First-principles data

At the EAM (force field) level, Co<sub>2</sub>Cu (P2/m) shows a V/N of 11.3 Å³/atom. According to EAM (force field), CoCu5Pd3 (Imm2) has a V/N of 12.9 Å³/atom. At the PET-OMat-S (machine-learned potential) level, Nb<sub>3</sub>Co<sub>4</sub>Ge<sub>4</sub> (Immm) shows a V/N of 14.1 Å³/atom. At the PBEsol level, NbAl<sub>3</sub>CN<sub>3</sub> (P3m1) shows a V/N of 9.4 Å³/atom. According to HSE06, PbSnBeSe3 (I4mm) has a V/N of 25.7 Å³/atom. According to PET-MAD-S 1.6 (machine-learned potential), BaSrHfS4 (Cmmm) (-0.5% biaxial strain in the (001) plane) has a V/N of 26.6 Å³/atom. According to PET-OMAD-S (machine-learned potential), MgHg<sub>3</sub>Se<sub>4</sub> (R3m) has a V/N of 28.1 Å³/atom. At the PBEsol level, MgBe<sub>4</sub>SSe<sub>4</sub> (R3m) shows a V/N of 18.0 Å³/atom. At the SevenNet-0 (machine-learned potential) level, Y<sub>5</sub>Si<sub>2</sub>O<sub>12</sub> (C2/m) shows a V/N of 12.5 Å³/atom. At the CHGNet 0.3.0 (machine-learned potential) level, TiVO3 (R3c) (remark: not the ground state) shows a V/N of 10.9 Å³/atom. According to r2SCAN, Y2HfO5 (Cmcm) (+2.4% biaxial strain in the (001) plane) has a V/N of 15.9 Å³/atom. According to PET-OMat-S (machine-learned potential), GaTaO<sub>4</sub> (gallium orthotantalate) (Cmmm) has a V/N of 11.3 Å³/atom.